Calculated properties

Cu(100) surface with a c(2×2) half layer of Cl in fourfold hollows, reaction RuO4 → RuO3* + O*, 1.01 nm² of surface per supercell; optB88-vdW//r2SCAN+rVV10 (remark: not checked against measurements; other bonds change too); reaction energy to the adsorbed products relative to the separated reactants (annealed surface): -0.13 eV